Simulation summary

TASK run on oxygen-vacancy–nitrogen complex near the interface of an amorphous SiO2 film on amorphous InGaZnO4, 0.8 Å into the a-InGaZnO4 from interface 1 (remark: one site in one model; shallow levels aren't counted; includes a wider rearrangement of the stack; a more oxidized form may be more stable) finished: stable charge state at the a-InGaZnO4 VBM = 5 e